Computed values

crystal & method & shortest bond from adsorbate Ti to surface Al [Å] & shortest bond from adsorbate Ti to surface Ti [Å] & shortest bond from adsorbate C to surface Al [Å] & shortest bond from adsorbate I to surface Al [Å] & Ti-C bond length within the adsorbate [Å] & longest C-H bond length within the adsorbate [Å] \\
\hline
Ti(CH$_3$)I$_3$ surface species on an Al$_3$Ti(110) slab with aluminum termination & rev-vdW-DF2 & 2.78 & 2.79 & 2.12 & 2.72 & 2.37 & 1.12 \\